Computed values

| crystal | space group | system | functional | result |
|---|---|---|---|---|
| CaMg$_{2}$As$_{2}$ | P$\bar{3}$m1, trigonal | temperature: 600 K | r²SCAN | phonon frequency below which 50% of the heat is carried 80 cm^-1; phonon frequency below which 90% of the heat is carried 140 cm^-1 |
| ZnSn2Se4 | C2 | - | r²SCAN+rVV10 and r²SCAN | largest longitudinal piezoelectric stress constant 0.30 C/m²; maximum longitudinal piezoelectric strain coefficient 25.4 pC/N; largest shear piezoelectric strain coefficient 30.7 pC/N; abs(d$_{h}$) 9.0 pC/N; longitudinal piezoelectric g constant maximised over direction 223 mV m/N; maximum thickness-mode electromechanical coupling coefficient k_t² 2.9 % |
| CaFe2Si2 | I4/mmm | - | r²SCAN | per-axis rms displacement of Ca atoms from equilibrium at 298 K 0.079 Å; per-axis rms displacement of Fe atoms from equilibrium at 298 K 0.073 Å; per-axis rms displacement of Si atoms from equilibrium at 298 K 0.075 Å |
| NiSnOS | P$\bar{1}$, triclinic | - | r²SCAN and HSE06 | electronic part of the relative permittivity (ε$_{el}$) 8.91; vibrational part of the static dielectric constant 16.8; refr. index 2.99; birefringence magnitude 0.330; R (below E$_{g}$) 0.248; electronic polarizability volume 11.6 Å³ per formula unit |